Calculated properties

amorphous Si3N4 with 4.3 NH2 and 4.3 NH per nm², hydridodimethylaluminium adsorbed, 1.16 nm² cell, gas at 10 Pa / transition-state theory on r2SCAN+rVV10 (remark: not checked against measurements; one patch of a glass that a learned potential made; the slab has a lower form) / log10 of the equilibrium fractional coverage by the intact molecule, ignoring reactions (250 °C) 0.0
amorphous Si₂N₂O slab bearing NH₂ (1.7 nm⁻²), OH (3.4 nm⁻²) and NH (3.4 nm⁻²), Si3H8 adsorbed, lateral cell area 1.18 nm², under 10 Pa of gas / transition-state theory on r2SCAN+rVV10 (remark: not checked against measurements; one patch of a glass that a learned potential made; the slab has a lower form) / log10 of the equilibrium fractional coverage by the intact molecule, ignoring reactions (250 °C) -8.4
bare Si(100) in the p(2×2) buckled-dimer reconstruction, B2H6 adsorbed, lateral cell area 1.18 nm², under 10 Pa of gas / transition-state theory on r2SCAN+rVV10 / log10 of the equilibrium fractional coverage by the intact molecule, ignoring reactions (250 °C) -7.5
OH-terminated amorphous Al₂O₃ (7.2 OH nm⁻²), MoCl5 adsorbed on a full inhibitor layer of methanethiol (bound by MeSH + OH* → CH3S* + H2O; 4.5 per nm²), less one molecule per cell,, lateral cell area 1.11 nm², under 10 Pa of gas / transition-state theory on optB88-vdW//r2SCAN+rVV10 (remark: not checked against measurements; one patch of a glass that a learned potential made; the slab has a lower form; with estimated vibrations) / log10 of the equilibrium fractional coverage by the intact molecule, ignoring reactions (400 °C) -2.9
bare TiN(100) slab, MoF6 adsorbed on a full inhibitor layer of ethanol (bound by EtOH → C2H5O* + ½ H2; 6.7 per nm²), lateral cell area 1.78 nm², under 10 Pa of gas / transition-state theory on rev-vdW-DF2//r2SCAN+rVV10 (remark: not checked against measurements; each molecule is taken to wait as the bound ion; it binds more strongly between the inhibitors; its electronic state is in doubt; the adsorbed precursor is ionized, so this holds only at about one per cell; with estimated vibrations) / log10 of the equilibrium fractional coverage by the intact molecule, ignoring reactions (400 °C) -2.8
OH-terminated amorphous SiO₂ (4.1 OH nm⁻²), methylsilane adsorbed, lateral cell area 1.45 nm², under 10 Pa of gas / transition-state theory on rev-vdW-DF2//r2SCAN+rVV10 (remark: not checked against measurements; one patch of a glass that a learned potential made; the slab has a lower form) / log10 of the equilibrium fractional coverage by the intact molecule, ignoring reactions (250 °C) -6.9
clean molybdenum (110) surface, MoO2Cl2 adsorbed on a full inhibitor layer of 3-hexyne (bound by hexyne → C6H9* + ½ H2; 3.3 per nm²), less one molecule per cell,, lateral cell area 1.54 nm², under 10 Pa of gas / transition-state theory on optB88-vdW//r2SCAN+rVV10 (remark: not checked against measurements; with estimated vibrations) / log10 of the equilibrium fractional coverage by the intact molecule, ignoring reactions (400 °C) 0.0
bare Ru(0001), bis(ethylcyclopentadienyl)ruthenium adsorbed on a full inhibitor layer of C6H6 (bound by C6H6 → C6H6*; 2.5 per nm²), less one molecule per cell,, 1.57 nm² cell, gas at 10 Pa / transition-state theory on optB88-vdW//r2SCAN+rVV10 (remark: not checked against measurements; with estimated vibrations) / log10 of the equilibrium fractional coverage by the intact molecule, ignoring reactions (250 °C) -5.4
amorphous TiO2 with 4.1 OH per nm², H2O adsorbed on a full inhibitor layer of bis(dimethylamino)dimethylsilane (bound by SiMe2(NMe2)2 + H* → SiC4H12N* + C2H7N; 2.0 per nm²), 1.46 nm² cell, gas at 10 Pa / transition-state theory on HSE06-D3(BJ)//r2SCAN+rVV10 (remark: r2SCAN+rVV10 missed its lab check on layers' densities and losses; one patch of a glass that a learned potential made) / log10 of the equilibrium fractional coverage by the intact molecule, ignoring reactions (250 °C) -6.7
OH-terminated amorphous HfO₂ (6.7 OH nm⁻²), H2 adsorbed on a full inhibitor layer of bis(dimethylamino)dimethylsilane (bound by SiMe2(NMe2)2 + H* → SiC4H12N* + C2H7N; 1.7 per nm²), lateral cell area 1.19 nm², under 10 Pa of gas / transition-state theory on HSE06-D3(BJ)//r2SCAN+rVV10 (remark: r2SCAN+rVV10 missed its lab check on layers' densities and losses; one patch of a glass that a learned potential made) / log10 of the equilibrium fractional coverage by the intact molecule, ignoring reactions (250 °C) -6.8
hydroxylated monoclinic ZrO2(-111), with 4.5 bridging OH per nm², H2O adsorbed on a full inhibitor layer of butanal (bound by butanal + H* → C4H9O*; 3.0 per nm²), 1.33 nm² cell, gas at 10 Pa / transition-state theory on r2SCAN+rVV10 (remark: this method missed its lab check on layers' densities and losses) / log10 of the equilibrium fractional coverage by the intact molecule, ignoring reactions (250 °C) -0.5
bare W(110), Mo(CO)6 adsorbed on a full inhibitor layer of thiophene (bound by thiophene → C4H4S*; 2.7 per nm²), 1.48 nm² cell, gas at 10 Pa / transition-state theory on rev-vdW-DF2//r2SCAN+rVV10 (remark: not checked against measurements; with estimated vibrations) / log10 of the equilibrium fractional coverage by the intact molecule, ignoring reactions (250 °C) -8.6
amorphous MoO₃ with 4.1 OH/nm² (model of the native oxide on Mo), butanal adsorbed, lateral cell area 1.46 nm², under 10 Pa of gas / transition-state theory on r2SCAN+rVV10 (remark: not checked against measurements; one patch of a glass that a learned potential made) / log10 of the equilibrium fractional coverage by the intact molecule, ignoring reactions (250 °C) -4.0
wurtzite CoO(0001) with 5.7 bridging OH per nm² (a model of native cobalt oxide), acetic acid adsorbed, lateral cell area 1.40 nm², under 10 Pa of gas / transition-state theory on HSE06-D3(BJ)//r2SCAN+rVV10 (remark: not checked against measurements) / log10 of the equilibrium fractional coverage by the intact molecule, ignoring reactions (250 °C) -5.9
bare Cu(111), (cyclopentadienyl)tris(dimethylamido)hafnium adsorbed on a full inhibitor layer of 1,2,4-triazole (bound by triazole → C2H2N3* + ½ H2; 5.4 per nm²), less one molecule per cell,, 1.48 nm² cell, gas at 10 Pa / transition-state theory on r2SCAN+rVV10 (remark: not checked against measurements; the inhibitors move aside, over an unknown barrier; with estimated vibrations) / log10 of the equilibrium fractional coverage by the intact molecule, ignoring reactions (250 °C) -2.9
amorphous Ta2O5 with 4.7 OH per nm², RuO4 adsorbed, 1.27 nm² cell, gas at 10 Pa / transition-state theory on HSE06-D3(BJ)//r2SCAN+rVV10 (remark: not checked against measurements; one patch of a glass that a learned potential made; the slab has a lower form) / log10 of the equilibrium fractional coverage by the intact molecule, ignoring reactions (250 °C) -4.4
AlN(0001) with 0.75 ML NH₂ + 0.25 ML NH₃ on the surface Al atoms, tricarbonyl(2,3-dimethylbutadiene)ruthenium adsorbed, lateral cell area 1.00 nm², under 10 Pa of gas / transition-state theory on r2SCAN+rVV10 (remark: not checked against measurements; the polar slab has an unscreened field) / log10 of the equilibrium fractional coverage by the intact molecule, ignoring reactions (250 °C) -8.3
clean (001) surface of C54-type TiSi₂, bis(acetylacetonato)dioxomolybdenum adsorbed, lateral cell area 1.57 nm², under 10 Pa of gas / transition-state theory on rev-vdW-DF2//r2SCAN+rVV10 (remark: not checked against measurements; includes a rearrangement of the surface; the slab has a lower form) / log10 of the equilibrium fractional coverage by the intact molecule, ignoring reactions (250 °C) 0.0
OH-terminated a-WO₃ (4.1 OH/nm²) as a model for tungsten native oxide, MoO2Cl2 adsorbed on a full inhibitor layer of ethanol (bound by EtOH + OH* → C2H5O* + H2O; 3.4 per nm²), less one molecule per cell,, lateral cell area 1.46 nm², under 10 Pa of gas / transition-state theory on optB88-vdW//r2SCAN+rVV10 (remark: not checked against measurements; one patch of a glass that a learned potential made; with estimated vibrations) / log10 of the equilibrium fractional coverage by the intact molecule, ignoring reactions (400 °C) -8.2